Computed values

According to HISS, V_O near the a-Y2O3/a-SiO2 interface (1.3 Å into the amorphous Y2O3 from interface 1, at a site bonded to 4 Y) (remark: one site in one model; the same calculation in HSE06 missed its lab check) has a +1/0 CTL referenced to the VBM of amorphous Y2O3 of 4.80 eV.